Computed values

## SbInSeTe2 (space group R3m, No. 160)
r2SCAN+D3(BJ) results
remark: doubtful
effective mass of electrons: 0.22 m_e

## C16H6Cl2N4 (space group P21/c, No. 14), at a pressure of 1.5 GPa
rVV10 results
effective mass of electrons: 1.92 m_e

## K2AuLiTe2 (space group C2/m)
PBEsol results
effective mass of electrons: 0.83 m_e

## Rb2MoOCl5 (space group I4mm, No. 107), +1% biaxial strain parallel to (110)
r2SCAN results
remark: doubtful
effective mass of electrons: 2.05 m_e

## AgAlSiTe4 (space group I-4, No. 82)
LAK results
effective mass of electrons: 0.55 m_e

## tetragonal perovskite strontium hafnate, +1.5% strain along [110], no Poisson relaxation
HSE06 results
effective mass of electrons: 0.58 m_e

## MgCePd2P2 (space group P-3m1, No. 164)
HSE06 results
remark: doubtful
effective mass of electrons: 0.45 m_e

## P4SO6 (space group P21/c, No. 14), at a pressure of 3 GPa
r2SCAN+rVV10 results
effective mass of electrons: 1.15 m_e